First-principles data

calcium and titanium co-doped zinc blende Al0.67Sc0.33N, 4.17 at.% Ca and 4.17 at.% Ti on the cation sublattice (stress-free, one quasi-random Al28Sc16Ti2Ca2N48 cell) was studied in r2SCAN meta-GGA (remark: not checked against measurements), where its energy relative to the wurtzite phase equals 118.8 meV per formula unit.
Within HSE06 on r²SCAN+rVV10 geometries, zinc blende GaN with Mg on 8.33% of the cation sites and Sn on 8.33% of the cation sites (stress-free, one quasi-random Ga40Mg4Sn4N48 cell) (remark: not checked against measurements) is found to have an energy relative to the wurtzite phase of 10.3 meV per formula unit.
zinc blende GaN with Mg on 12.5% of the cation sites and Mo on 4.17% of the cation sites (stress-free, one quasi-random Ga40Mg6Mo2N48 cell) was studied in r²SCAN+rVV10 (remark: not checked against measurements), where its energy relative to the wurtzite phase equals 18.2 meV per formula unit.
Within DFT-LDA, beryllium and zirconium co-doped zinc blende AlN, 8.33 at.% Be and 8.33 at.% Zr on the cation sublattice (stress-free, one quasi-random Al40Be4Zr4N48 cell) (remark: not checked against measurements) is found to have an energy relative to the wurtzite phase of 43.6 meV per formula unit.
rock salt GaN with Mg on 8.33% of the cation sites and Ge on 8.33% of the cation sites (stress-free, one quasi-random Ga40Mg4Ge4N48 cell) was studied in DFT-LDA (remark: the same calculation in r2SCAN+rVV10 missed its lab check), where its energy relative to the wurtzite phase equals 733.8 meV per formula unit.
layered hexagonal (held flat) Al0.75Sc0.25N with Ca on 4.17% of the cation sites and O on 4.17% of the anion sites (stress-free, one quasi-random Al34Sc12Ca2N46O2 cell) was studied in r2SCAN meta-GGA (remark: not checked against measurements), where its energy relative to the wurtzite phase equals 135.0 meV per formula unit.
layered h-Al0.67Sc0.33N (constrained flat) doped with 8.33 cat.% Ti and with C on 8.33% of the anion sites (stress-free, one quasi-random Al28Sc16Ti4C4N44 cell) was studied in DFT (PBEsol) (remark: not checked against measurements), where its energy relative to the wurtzite phase equals 27.2 meV per formula unit.
zinc blende Zn0.67Mg0.33O with Al on 4.17% of the cation sites and compensating vacancies on 2.08% of the cation sites (stress-free, one quasi-random Zn29Mg16Al2O48 cell) was studied in r2SCAN meta-GGA (remark: not checked against measurements), where its energy relative to the wurtzite phase equals 35.7 meV per formula unit.
Within DFT-LDA, cubic rocksalt (B1) Zn0.67Mg0.33O doped with titanium on 4.17% of the cation sites, charge-balanced by vacancies on 4.17% of the cation sites (stress-free, one quasi-random Zn28Mg16Ti2O48 cell) (remark: the same calculation in r2SCAN+rVV10 missed its lab check) is found to have an energy relative to the wurtzite phase of -7.8 meV per formula unit.
(In, Gd) co-doped layered hexagonal AlN with 8.33% In and 8.33% Gd on the cation sites, layers held flat (stress-free, one quasi-random Al40In4Gd4N48 cell) was studied in HSE06 on r²SCAN+rVV10 geometries (remark: not checked against measurements), where its energy relative to the wurtzite phase equals 276.7 meV per formula unit.
Within DFT (PBEsol), magnesium and tungsten co-doped zinc blende GaN, 25 at.% Mg and 8.33 at.% W on the cation sublattice (stress-free, one quasi-random Ga32Mg12W4N48 cell) (remark: not checked against measurements) is found to have an energy relative to the wurtzite phase of -22.5 meV per formula unit.
Within DFT (PBEsol), rock-salt AlN doped with 8.33 at.% Fe (cation basis) (stress-free, one quasi-random Al44Fe4N48 cell) (remark: the same calculation in r2SCAN+rVV10 missed its lab check; a structure wasn't relaxed in its final electronic state; an electronic state is unsure) is found to have an energy relative to the wurtzite phase of 159.7 meV per formula unit.
lithium and silicon co-doped zinc blende GaN, 2.08 at.% Li and 4.17 at.% Si on the cation sublattice (stress-free, one quasi-random Ga45Si2LiN48 cell) was studied in r²SCAN+rVV10 (remark: not checked against measurements), where its energy relative to the wurtzite phase equals 22.1 meV per formula unit.
Within r2SCAN meta-GGA, zinc blende AlN with Hf on 2.08% of the cation sites and C on 2.08% of the anion sites (stress-free, one quasi-random Al47HfCN47 cell) (remark: not checked against measurements) is found to have an energy relative to the wurtzite phase of 55.5 meV per formula unit.
zinc blende AlN with In on 4.17% of the cation sites and Lu on 4.17% of the cation sites (stress-free, one quasi-random Al44In2Lu2N48 cell) was studied in HSE06 on r²SCAN+rVV10 geometries (remark: not checked against measurements), where its energy relative to the wurtzite phase equals 54.8 meV per formula unit.
zinc blende GaN with Zn on 12.5% of the cation sites and W on 4.17% of the cation sites (stress-free, one quasi-random Ga40Zn6W2N48 cell) was studied in DFT (PBEsol) (remark: not checked against measurements), where its energy relative to the wurtzite phase equals 1.8 meV per formula unit.
Within r2SCAN meta-GGA, rock-salt ZnO doped with 33.3 at.% Mn (cation basis) (stress-free, one quasi-random Zn32Mn16O48 cell) (remark: the same calculation in r2SCAN+rVV10 missed its lab check; an electronic state is unsure; a structure has almost no gap, so the k-mesh may be too coarse) is found to have an energy relative to the wurtzite phase of 132.9 meV per formula unit.
Within r2SCAN meta-GGA, magnesium and germanium co-doped zinc blende AlN, 8.33 at.% Mg and 8.33 at.% Ge on the cation sublattice (stress-free, one quasi-random Al40Mg4Ge4N48 cell) (remark: not checked against measurements) is found to have an energy relative to the wurtzite phase of 27.6 meV per formula unit.
Zn-doped layered hexagonal BeO (33.3% of cation sites, layers held flat) (stress-free, one quasi-random Be32Zn16O48 cell) was studied in DFT (PBEsol) (remark: not checked against measurements), where its energy relative to the wurtzite phase equals 255.2 meV per formula unit.
Within r²SCAN+rVV10, zb-Zn0.67Mg0.33O:Hf with Hf on 4.17% of cation sites and compensating cation vacancies on 4.17% (stress-free, one quasi-random Zn28Mg16Hf2O48 cell) (remark: not checked against measurements) is found to have an energy relative to the wurtzite phase of 36.1 meV per formula unit.
Within HSE06 on r²SCAN+rVV10 geometries, (Li, V) co-doped layered hexagonal AlN with 8.33% Li and 8.33% V on the cation sites, layers held flat (stress-free, one quasi-random Al40Li4V4N48 cell) (remark: not checked against measurements; a structure wasn't relaxed in its final electronic state; a structure has almost no gap, so the k-mesh may be too coarse) is found to have an energy relative to the wurtzite phase of 76.6 meV per formula unit.
Within DFT-LDA, zinc blende ZnO with Li on 4.17% of the cation sites and B on 4.17% of the cation sites (stress-free, one quasi-random Zn44Li2B2O48 cell) (remark: not checked against measurements) is found to have an energy relative to the wurtzite phase of 15.1 meV per formula unit.